Calculated properties

monolayer WS$_{2}$ on monolayer MoS$_{2}$ at 0° twist with AbA BcB stacking, sites lettered from the bottom, anions in capitals, strained to a common lattice | r2SCAN+rVV10 (remark: not checked against measurements) | valence band maximum relative to the vacuum above (at Γ) -5.613 eV | share of the valence band maximum on layer 1 from the bottom 37 % | share of the valence band maximum on layer 2 from the bottom 63 % | conduction band minimum relative to the vacuum above (at K) -4.410 eV | share of the conduction band minimum on layer 1 from the bottom 100 % | share of the conduction band minimum on layer 2 from the bottom 0.00 %
surface reaction SiHCl$_{3}$_ad → SiCl$_{3}$_ad + H_ad on Si-precovered, Si-terminated C54-TiSi$_{2}$(111) (8.8 Si_ad nm⁻²), 1.36 nm² cell | RPBE//rev-vdW-DF2 | reverse activation barrier from the separately adsorbed products 1.66 eV | energy of the transition state relative to the gas-phase reactant 1.41 eV